With r²SCAN+rVV10, we obtain for initially bare Si-Co-Si-trilayer-terminated CoSi₂(111) after adsorption of 0.9 I per nm² (surface area of 1.10 nm² per cell) (remark: from a provisional projection) an average I–Co ICOHP of added I atoms bonded to 1 Co and 1 Si of -1.14 eV, a mean I–Co ICOBI bond order of added I atoms bonded to 1 Co and 1 Si of 0.25, a mean I-Si ICOHP for added I bonded to 1 Co and 1 Si of -3.49 eV and an avg. I–Si ICOBI, added I coordinated by 1 Co and 1 Si atoms of 0.59.